Simulation summary

- EuSO3 (P21/m): the learned potential PET-OMATPES, at its own relaxed structure and not DFT's volume, as a learned potential alone relaxes it 13.65 Å³ per atom, formation energy, as a learned potential alone relaxes it -2.288 eV per atom, energy above rivals, as a learned potential alone relaxes it 84 meV per atom
- LiPdSe (P4/nmm): the learned potential PET-MAD, at its own relaxed structure and not DFT's volume, as a learned potential alone relaxes it 17.05 Å³ per atom, formation energy, as a learned potential alone relaxes it -0.716 eV per atom, energy above rivals, as a learned potential alone relaxes it 143 meV per atom
- BeB2O4 (C2/c): a learned potential, which relaxed it where DFT didn't volume, as a learned potential alone relaxes it 9.19 Å³ per atom, formation energy, as a learned potential alone relaxes it -2.801 eV per atom, energy above rivals, as a learned potential alone relaxes it 29 meV per atom
- intermetallic K2CaSn4 (Cm): a learned potential, which relaxed it where DFT didn't volume, as a learned potential alone relaxes it 32.89 Å³ per atom, formation energy, as a learned potential alone relaxes it -0.345 eV per atom, energy above rivals, as a learned potential alone relaxes it 77 meV per atom